Calculated properties

C2H5 adspecies on the Al termination of CuAl2(001) (theta phase)
functional: rev-vdW-DF2
closest C(ads)–Al(surf) contact: 2.02 Å
longest intra-adsorbate C-H bond length: 1.11 Å
r(C–C) within the adsorbate: 1.53 Å

CCHCHCHC adsorbed on Al/Sc-terminated Al3Sc(111)
functional: rev-vdW-DF2
closest C(ads)–Al(surf) contact: 2.02 Å
closest C(ads)–Sc(surf) contact: 2.17 Å
length of the longest C-C bond within the adsorbed species: 1.41 Å
longest intra-adsorbate C-H bond length: 1.10 Å